DFT results

## amorphous InGaZnO_x (In/Ga/Zn molar ratio 1/1/2), O atom (bonded to 2 Ga and 1 Zn; 2.79 Å from the defect) at an O vacancy (charge +2; the missing O was bonded to 2 In and 1 Ga; nearest metals In at 2.3 Å, In at 2.3 Å, Ga at 3.2 Å, Ga at 3.3 Å and Ga at 3.3 Å)
LAK on r²SCAN geometries results
remark: such values missed their lab check; a learned potential made the glass; includes a lasting rearrangement of the glass
quadrupole coupling C_Q of ¹⁷O: 5.05 MHz

## amorphous InGaZnO_x (In/Ga/Zn molar ratio 2/3/1), O atom (bonded to 1 In, 1 Ga and 1 Zn at 1.84 to 2.12 Å), defect-free, quenched sample 8
r2SCAN results
remark: such values missed their lab check; a learned potential made the glass
quadrupole coupling C_Q of ¹⁷O: 4.37 MHz
field-gradient asymmetry η: 0.47